Simulation summary

At the r2SCAN+rVV10 level, Cs6OCl4 (space group R-3c) shows a ΔHf of -2.0 eV/atom.
According to r2SCAN, Ca2AlTiO6 (space group C2/m) has a ΔHf of -3.1 eV/atom.
At the r2SCAN+U+rVV10 level, CsFe2Cl8 (space group C2/m) shows a ΔHf of -1.1 eV/atom.
According to r2SCAN+rVV10, CdPb2O2At2 (space group C2/m) has a ΔHf of -1.0 eV/atom.